Simulation summary

| Compound | Case | Method | Remark | Bond dissociation energy at 0 K [eV] |
|---|---|---|---|---|
| the gas-phase dissociation [LiI]2 → LiI + LiI | - | B2GP-PLYP-D3(BJ)//ωB97X-D3(BJ) | not checked against measurements | 2.02 |
| reaction FeH2(CO)2(g) → FeH(CO)2(g) + H(g) | - | PBE0-D3(BJ)//ωB97X-D3(BJ) | not checked against measurements; a ground state's spin is unsure | 2.45 |
| gas-phase dissociation SeMe(NHMe) → Se(NHMe) + CH3 | - | CCSD(T)//ωB97X-D3(BJ) | not checked against measurements | 2.29 |
| reaction ScOF(g) → ScO(g) + F(g) | - | CCSD(T)//ωB97X-D3(BJ) | not checked against measurements | 6.04 |
| the gas-phase dissociation BHI2 → BI2 + H | - | B2GP-PLYP-D3(BJ)//ωB97X-D3(BJ) | not checked against measurements | 4.23 |
| reaction OsBr3(g) → OsBr2(g) + Br(g) | - | r2SCAN-D4//ωB97X-D3(BJ) | not checked against measurements | 3.17 |
| bond scission in a free Ga(NH2)3 molecule to form Ga(NH2)2 and NH2 | - | r2SCAN-D4//ωB97X-D3(BJ) | not checked against measurements | 3.56 |
| the gas-phase dissociation InF3(SMe2) → InF2(SMe2) + F | - | PBE0-D3(BJ)//ωB97X-D3(BJ) | not checked against measurements | 4.55 |
| bond breaking in a free SH molecule to give neutral S and H atoms | - | r2SCAN-D4//ωB97X-D3(BJ) | not checked against measurements | 3.68 |
| the gas-phase dissociation SiMe(OEt)2 → SiMe(OEt) + OEt | - | PBE0-D3(BJ)//ωB97X-D3(BJ) | not checked against measurements; a structure keeps a stray imaginary mode | 3.28 |
| gas-phase dissociation thd → (CH3)3CCCHC(O)C(CH3)3 + O | parent molecule: the neutral radical of the 2,2,6,6-tetramethyl-3,5-heptanedionato ligand | r2SCAN-D4//ωB97X-D3(BJ) | not checked against measurements | 5.38 |
| gas-phase dissociation MoCl3(NEtMe) → MoCl2(NEtMe) + Cl | - | B2GP-PLYP-D3(BJ)//ωB97X-D3(BJ) | not checked against measurements | 3.54 |
| reaction CF3OCHF2(g) → CF3OCF2(g) + H(g) | parent molecule: difluoromethyl trifluoromethyl ether | CCSD(T)//ωB97X-D3(BJ) | not checked against measurements | 4.48 |
| gas-phase dissociation Ru(allyl)2(CO) → Ru(allyl)(CO) + allyl | - | r2SCAN-D4//ωB97X-D3(BJ) | not checked against measurements | 2.83 |
| the gas-phase dissociation Si(nPr)(OMe)2 → Si(nPr)(OMe) + OCH3 | - | PBE0-D3(BJ)//ωB97X-D3(BJ) | not checked against measurements | 3.33 |
| the gas-phase dissociation Rh(CO)(PH3) → Rh(PH3) + CO | - | PBE0-D3(BJ)//ωB97X-D3(BJ) | not checked against measurements | 1.84 |
| reaction HfHCl2(g) → HfCl2(g) + H(g) | - | PBE0-D3(BJ)//ωB97X-D3(BJ) | not checked against measurements | 3.01 |
| bond scission in a free Ni(CO)(PF3) molecule to form Ni(CO) and PF3 | - | r2SCAN-D4//ωB97X-D3(BJ) | not checked against measurements | 1.91 |
| the gas-phase dissociation BeF → Be + F | - | CCSD(T)//ωB97X-D3(BJ) | not checked against measurements | 5.78 |
| reaction H3PO3(g) → HOPHO2(g) + H(g) | parent molecule: phosphonic acid | CCSD(T)//ωB97X-D3(BJ) | not checked against measurements | 4.96 |
| gas-phase dissociation GaH2(OtBu) → GaH2 + OtBu | - | r2SCAN-D4//ωB97X-D3(BJ) | not checked against measurements | 3.88 |
| reaction WCl3(NH2)(g) → WCl2(NH2)(g) + Cl(g) | - | CCSD(T)//ωB97X-D3(BJ) | not checked against measurements | 3.68 |
| reaction O2CH(g) → CO2(g) + H(g) | parent molecule: the neutral radical of the formato ligand | ωB97M-V//ωB97X-D3(BJ) | not checked against measurements | -0.55 |
| gas-phase dissociation TaMe3 → TaMe2 + CH3 | - | CCSD(T)//ωB97X-D3(BJ) | not checked against measurements; a ground state's spin is unsure; spin-contaminated | 3.10 |
| reaction BCl2Br(g) → BClBr(g) + Cl(g) | - | PBE0-D3(BJ)//ωB97X-D3(BJ) | not checked against measurements | 4.99 |
| vapor-phase dissociation of [ZnF2]2 to two ZnF2 molecules | - | r2SCAN-D4//ωB97X-D3(BJ) | not checked against measurements | 1.31 |
| gas-phase dissociation AlH(NEtMe) → AlH + NEtMe | - | PBE0-D3(BJ)//ωB97X-D3(BJ) | not checked against measurements | 2.49 |
| reaction GeF2(g) → GeF(g) + F(g) | - | r2SCAN-D4//ωB97X-D3(BJ) | not checked against measurements | 5.65 |
| bond scission in a free SiH3(CF3) molecule to form SiH3 and CF3 | - | B2GP-PLYP-D3(BJ)//ωB97X-D3(BJ) | not checked against measurements | 3.55 |
| gas-phase dissociation SnMe3(O2CH) → SnMe3 + O2CH | - | r2SCAN-D4//ωB97X-D3(BJ) | not checked against measurements | 3.93 |
| bond scission in a free Pd(CO)3 molecule to form Pd(CO)2 and CO | - | r2SCAN-D4//ωB97X-D3(BJ) | not checked against measurements | 0.96 |
| reaction SiHFCl2(g) → SiFCl2(g) + H(g) | - | PBE0-D3(BJ)//ωB97X-D3(BJ) | not checked against measurements | 3.80 |